Calculated properties

AgY5 (space group P4/mmm, No. 123)
functional: r²SCAN
number of 4d electrons per yttrium atom in filled states: 2.1
E_F-referenced center of mass of the occupied Y 4d partial DOS: -1.00 eV
number of 4d electrons per silver atom in filled states: 9.7
E_F-referenced center of mass of the occupied Ag 4d partial DOS: -5.13 eV

Au2F5 (space group P-1, No. 2)
functional: r²SCAN
VB effective density of states at 300 K: 6.5e+19 cm^-3
VB1–VB2 splitting in the spin channel of the VBM: 0.15 eV
E_VBM − E_VBM(opposite spin): 0.07 eV

Cr2NiO8Sr (space group R-3, No. 148)
functional: r2SCAN+U shifted to the HSE06 gap
long-wavelength refractive index: 2.21
optical dielectric constant: 4.89
refractive index at a wavelength of 589 nm: 2.32
birefringence Δn at long wavelengths: 0.066
optical anisotropy Δn (589 nm): 0.080
Abbe number: 15

Mg2Pd9Sn (space group P4/mmm, No. 123)
functional: r²SCAN
bulk resistivity times mean free path along the axis where the product is largest: 13.2 ×10⁻¹⁶ Ω m²

Ga4Sc2Zr (space group Immm, No. 71)
functional: r²SCAN
calculated electronic band gap: 0.00 eV

RhTaZr2 (space group P4/mmm, No. 123)
functional: r²SCAN
G-modulus: 52.3 GPa
elastic modulus: 141 GPa
Poisson ratio: 0.35
density: 10.2 g cm⁻³
bulk modulus B: 156 GPa
universal elastic anisotropy index: 0.82

YCo2Ga2 (space group P4/nmm)
functional: r²SCAN
total magnetic moment per atom: 0.00 μB/atom

Gd3NaO14Sb2Ti2 (space group C2/m, No. 12)
functional: r²SCAN
m_h* (∥ b): 0.69 m_0
m* of holes at 22° from the normal to (001): 3.0 m_0
effective mass of holes in a direction inclined at 2° to [10−1]: 34 m_0

LaMg9Pd2 (space group I41/amd)
functional: r²SCAN
ħω_p: 2.85 eV
Fermi-surface rms average of v_F: 3.23 ×10⁵ m/s
bulk resistivity × electron mean free path: 22.1 ×10⁻¹⁶ Ω m²
smallest intraband plasma frequency: 2.64 eV
plasma frequency along the direction where it is highest: 2.94 eV
best-axis ρλ: 21.1 ×10⁻¹⁶ Ω m²

PS2TeY4 (space group P2/m, No. 10)
functional: r²SCAN
number of 4d electrons per yttrium atom in filled states: 2.1
number of 3p electrons per phosphorus atom in filled states: 4.0
E_F-referenced center of mass of the occupied P 3p partial DOS: -3.39 eV
number of 5s electrons per tellurium atom in filled states: 1.6
E_F-referenced center of mass of the occupied Te 5s partial DOS: -12.79 eV
number of 5p electrons per tellurium atom in filled states: 4.5

CrLaO8P2 (space group P-3, No. 147)
functional: r2SCAN+U
number of 3p electrons per phosphorus atom in filled states: 1.0
normalized first moment of the occupied P 3p projected density of states about the VBM: -5.66 eV
number of 2p electrons per oxygen atom in filled states: 5.0
normalized first moment of the occupied O 2p projected density of states about the VBM: -3.37 eV

C6H6N9Na3O3 (space group P-62c)
functional: r2SCAN+rVV10
elastic constant C11: 78.8 GPa
elastic constant C12: 26.2 GPa
elastic constant C13: 13.8 GPa
elastic constant C33: 38.9 GPa
elastic constant C44: 7.2 GPa

La2PdSn4 (space group Amm2, No. 38)
functional: r²SCAN
width of the photon-energy range with hyperbolic dispersion: 0.00 eV
mean imaginary dielectric constant ε₂ due to interband transitions at wavelengths of 800 to 2500 nm: 25

B2Cl3O6Pr3 (space group P63/m, No. 176)
functional: r²SCAN
conduction-band density-of-states effective mass: 8.1 m_0
effective conduction band density of states (300 K): 5.8e+20 cm^-3
ΔE to next CB: 0.00 eV
hole effective mass m_h*: 2.7 m_0
density of states effective mass of holes: 4.8 m_0
VB effective density of states at 300 K: 2.6e+20 cm^-3

AlNi16Sr2 (space group R3m, No. 160)
functional: r²SCAN
Sr 4d PDOS at E_F (states/eV/Sr atom): 0.19
Ni 3d PDOS at E_F (states/eV/Ni atom): 1.03
Al 3p PDOS at E_F (states/eV/Al atom): 0.18

Cr3Nb2Si (space group P63/mmc, No. 194)
functional: r²SCAN
magnitude of C_Q(Cr): 17.5 MHz
maximum chromium nuclear quadrupole resonance (NQR) frequency: 9.72 MHz
V_zz at the Si nucleus: -3.38 ×10²¹ V/m²
asymmetry parameter of the electric field gradient at Si: 0.00

FeGe2LaMn (space group I-4m2, No. 119)
functional: r²SCAN
number of 5d electrons per lanthanum atom in filled states: 2.3
E_F-referenced center of mass of the occupied La 5d partial DOS: -2.60 eV
number of 4f electrons per lanthanum atom in filled states: 0.2
E_F-referenced center of mass of the occupied La 4f partial DOS: -1.82 eV
number of 3d electrons per manganese atom in filled states: 5.6
E_F-referenced center of mass of the occupied Mn 3d partial DOS: -2.93 eV

Bi2BrClTe2 (space group P3m1, No. 156)
functional: r2SCAN shifted to the HSE06 gap with spin–orbit coupling
ordinary refractive index at 589 nm: 3.72
index of refraction for c-polarized light (589 nm): 3.34

lanthanum manganese oxide (space group P63/mmc, No. 194)
functional: r2SCAN+U
V_zz at the La nucleus: 14.1 ×10²¹ V/m²
asymmetry parameter of the electric field gradient at La: 0.00
magnitude of C_Q(La): 70.1 MHz
maximum lanthanum nuclear quadrupole resonance (NQR) frequency: 15.0 MHz
V_zz at the Mn nucleus: -7.21 ×10²¹ V/m²
asymmetry parameter of the electric field gradient at Mn: 0.00

AgBaFTe (space group P4/nmm, No. 129)
functional: GW (G0W0@r2SCAN)
calculated electronic band gap: 2.82 eV

ClO4STlZn (space group P21/c, No. 14)
functional: r2SCAN with spin–orbit coupling
band gap E_g including spin-orbit coupling (r2SCAN): 4.71 eV

Ag2FeGaO4 (space group P-3m1)
functional: r2SCAN+U
number of 4d electrons per silver atom in filled states: 9.7
normalized first moment of the occupied Ag 4d projected density of states about the VBM: -3.25 eV
number of 3d electrons per iron atom in filled states: 5.6
normalized first moment of the occupied Fe 3d projected density of states about the VBM: -6.17 eV
number of 4s electrons per gallium atom in filled states: 0.5
normalized first moment of the occupied Ga 4s projected density of states about the VBM: -6.50 eV

AlO12Pu3Tl2 (space group C2/m, No. 12)
functional: r2SCAN+U
number of 6s electrons per thallium atom in filled states: 1.8
normalized first moment of the occupied Tl 6s projected density of states about the VBM: -2.55 eV
number of 6p electrons per thallium atom in filled states: 0.4
normalized first moment of the occupied Tl 6p projected density of states about the VBM: -2.93 eV
number of 3p electrons per aluminum atom in filled states: 0.6
normalized first moment of the occupied Al 3p projected density of states about the VBM: -4.04 eV

Ca5SnCl12 (space group C2/m)
functional: r2SCAN+rVV10
calculated electronic band gap: 3.97 eV

LiPu2Rb3S6 (space group C2/m, No. 12)
functional: r2SCAN+rVV10
m_h* (∥ b): 0.86 m_0
hole mass 13° off the bc-plane normal: 4.9 m_0
hole effective mass at 13° from the c axis: 7.7 m_0

Ca2CuNRh (space group P4/mmm, No. 123)
functional: r²SCAN
imaginary part of the interband dielectric function at 3 eV: 6.0
imaginary part of the interband dielectric function at 5 eV: 3.0

Cr3Nb4Ru (space group Pmmm, No. 47)
functional: r²SCAN
first-neighbor distance r(Nb–Cr): 2.64 Å
first-neighbor distance r(Nb–Ru): 2.71 Å

C2Hf4SnZn (space group P-6m2, No. 187)
functional: r²SCAN
bulk resistivity times mean free path along the axis where the product is largest: 95.8 ×10⁻¹⁶ Ω m²

Ga2Rh (space group Cmcm, No. 63)
functional: r²SCAN
Re(ε) at 633 nm: 6.3
imaginary part of the dielectric constant at a wavelength of 633 nm: 14

ZnSn4Sb5 (space group R3m)
functional: r2SCAN+rVV10
g(E_F): 0.26 per eV per atom

F6HgLiPd (space group P42nm, No. 102)
functional: r²SCAN
E above hull: 56 meV atom⁻¹
cohesive energy of the solid: 3.13 eV per atom
density: 5.96 g cm⁻³
SOC-corrected formation energy: -1.861 eV per atom

Ga5LaRh2 (space group Immm, No. 71)
functional: r²SCAN
small-sphere absorption in water over the 400–700 nm range: 19 μm²/μm³
small-sphere absorption in water over the 700–1350 nm range: 5.5 μm²/μm³